DFT results

According to HSE06 hybrid DFT, interstitial Li in trigonal Te (space group P3121) has a nearest-neighbor Li-Te distance (charge state +1) of 2.79 Å.